DFT results

Ba2Sr7 (0001) surface in P-3m1, 12.3 Å slab by DFT-PBEsol (remark: doubtful) => D(E) averaged from about 0.2 eV below to about 0.2 eV above EF 1.413 states/eV per atom
TaZn2Ga4 in I4/mmm, neutral Ta-site vacancy (V(Ta)), 28-atom simulation cell, with respect to the elemental phases by hybrid DFT (HSE06) (remark: doubtful: it includes the strain energy of another functional's geometry) => defect formation energy 0.8 eV
AgSb2Te4 in R-3m, sheet, 1 layer by rVV10 => D(E) averaged from about 0.2 eV below to about 0.2 eV above EF 0.552 states/eV per atom
Tl2HgSe2 in Pbam, (010) surface, 17.1 Å film by hybrid DFT (HSE06) => conduction band minimum below the vacuum level 3.8 eV
Ca2VIr3 (10-10) surface in P63/mmc, 14.2 Å slab by DFT (r2SCAN) => surface energy σ 1.6 J m⁻²
InSbO2 in R-3m by DFT (r2SCAN) => atomic volume 16 Å^3/atom
LaY4Au5 in P4/mmm, (110) surface, 10.0 Å film by r2SCAN+SOC (remark: doubtful: it includes the strain energy of another functional's geometry) => surface energy σ 1.0 J m⁻²
ordered Cd0.25Zn0.75S0.5Te0.5 in P3m1, substitutional Sb impurity at the Te site (Sb(Te)) (site 1 of 2), site fraction 1/8 by DFT (r2SCAN) => ΔE_sub 1.5 eV